DFT results

DFT-r2SCAN gives NaCaZnScSi4O12 (C2) a formation enthalpy of -3.02 eV per atom. r2SCAN+rVV10 gives Pu2Na3SbTe6 (C2/m) a formation enthalpy of -1.08 eV per atom.